Calculated properties

compound, symmetry, method, result
Tb4TlSe3, I4/mmm, r²SCAN+rVV10, ρ 8.85 g/cc; energy relative to the most stable decomposition products -9 meV per atom; N(EF) 0.25 per eV per atom
Pb2Sn2P3, R-3m, r²SCAN+rVV10, ρ 7.30 g/cc; cohesive energy of the solid 3.42 eV atom⁻¹; N(EF) 0.26 per eV per atom
Ga26SbN27, Fm-3m, r²SCANh, ρ 7.47 g/cc; energy relative to the most stable decomposition products 527 meV per atom
GaSn2Bi, I-42d, DFT (r2SCAN), ρ 6.32 g/cc; energy relative to the most stable decomposition products 49 meV per atom; cohesive energy of the solid 2.85 eV atom⁻¹; N(EF) 0.09 per eV per atom
PtRh23Nb8, P4/mmm, DFT (r2SCAN), ρ 11.83 g/cc; energy relative to the most stable decomposition products 4 meV per atom; cohesive energy of the solid 6.28 eV atom⁻¹; N(EF) 0.50 per eV per atom
Mo3CsS3, P6_3/m, DFT (r2SCAN), ρ 5.05 g/cc; energy relative to the most stable decomposition products -64 meV per atom; cohesive energy of the solid 4.74 eV atom⁻¹
MnCaC, P4_2/nnm, DFT (r2SCAN), ρ 3.39 g/cc; energy relative to the most stable decomposition products 203 meV per atom; cohesive energy of the solid 4.26 eV atom⁻¹; N(EF) 0.37 per eV per atom
SnCd6O8, Fm-3m, DFT (r2SCAN), ρ 7.44 g/cc; energy relative to the most stable decomposition products 15 meV per atom; cohesive energy of the solid 3.54 eV atom⁻¹